DFT results

[PBE] monoclinic Tm3NiGe3 in C2/c, monoclinic: ρ_calc = 9.02 g/cm³, E_hull (compound itself excluded from the hull) = 31 meV/atom, Fermi-level density of states = 0.46 per eV per atom
[r2SCAN] tetragonal KCuAlF6 in P-421m, tetragonal: ρ_calc = 3.45 g/cm³, E_hull (compound itself excluded from the hull) = 46 meV/atom, cohesive energy of the solid = 4.52 eV atom⁻¹